Computed values

ordered CrSI$_{0.5}$Cl$_{0.5}$ (space group Pmm2) by r2SCAN+rVV10 → magnetisation 0.51 T
CrFe$_4$Rh$_5$ (space group P4/mmm) by DFT-r2SCAN → magnetisation 1.83 T, spin polarisation at Fermi level -37 %
Hg$_2$CrTa$_2$S$_6$ (space group C2/m) by r2SCAN+rVV10 → magnetisation 0.092 T, spin polarisation at Fermi level -86 %
PuClF$_2$ (space group Cmcm) by DFT-r2SCAN → magnetisation 0.82 T
Hf$_2$TaFe$_5$B$_2$ (space group P4/mbm) by DFT-r2SCAN → magnetisation 0.11 T, spin polarisation at Fermi level -26 %
C$_{18}$H$_{12}$CrN$_3$O$_2$ (space group P$\bar{1}$) by r2SCAN+rVV10 → magnetisation 0.033 T
Tl$_2$YNpCl$_8$ (space group P2/m) by r2SCAN+U → magnetisation 0.11 T
Th$_2$Np$_2$N$_7$ (space group Fd$\bar{3}$m) by DFT-r2SCAN → magnetisation 0.073 T
PdCr$_2$S$_4$ (space group Fd$\bar{3}$m) by DFT-r2SCAN → magnetisation 0.43 T, spin polarisation at Fermi level 37 %
Ti$_2$CrCoPt$_2$Al$_2$ (space group P$\bar{4}$m2) by DFT-r2SCAN → magnetisation 0.10 T, spin polarisation at Fermi level 99 %
Rb$_2$Pu$_3$Se$_6$ (space group C2/m) by r2SCAN+rVV10 → magnetisation 0.44 T, spin polarisation at Fermi level 100 %
MnFeCo$_4$Ga$_2$ (space group R$\bar{3}$m) by DFT-r2SCAN → magnetisation 1.26 T, spin polarisation at Fermi level -20 %
FePd2 (space group I4/mmm) by DFT-r2SCAN → magnetisation 1.09 T, spin polarisation at Fermi level -53 %
Ba$_3$EuI$_8$ (space group I4/mmm) by r2SCAN+rVV10 → magnetisation 0.15 T
Ni2PdPt3 (space group P4/mmm) by DFT-r2SCAN → magnetisation 0.48 T, spin polarisation at Fermi level -56 %
RuRh4Pd (space group P4/mmm) by DFT-r2SCAN → magnetisation 0.11 T, spin polarisation at Fermi level 0.0 %
Ba$_{10}$CuZn$_4$W$_5$O$_{30}$ (space group P$\bar{1}$) by r2SCAN+U → magnetisation 0.017 T
Pu$_2$Br$_2$Cl$_3$ (space group C2/m) by r2SCAN+rVV10 → magnetisation 0.72 T
V$_2$Rh$_3$Si (space group Cmmm) by DFT-r2SCAN → magnetisation 0.084 T, spin polarisation at Fermi level 36 %
CaNi$_{12}$ (space group I4/mmm) by DFT-r2SCAN → magnetisation 0.60 T, spin polarisation at Fermi level -74 %
Fe$_6$IrGa (space group R$\bar{3}$m) by DFT-r2SCAN → magnetisation 2.02 T, spin polarisation at Fermi level -29 %
Co5RhPt2 (space group I4mm) by DFT-r2SCAN → magnetisation 1.37 T, spin polarisation at Fermi level -53 %
ScZr$_4$In$_5$ (space group P4/mmm) by DFT-r2SCAN → magnetisation 0.028 T, spin polarisation at Fermi level 7 %
Fe$_2$Ti$_3$Sb(PO$_4$)$_6$ (space group P1) by r2SCAN+U → magnetisation 0.23 T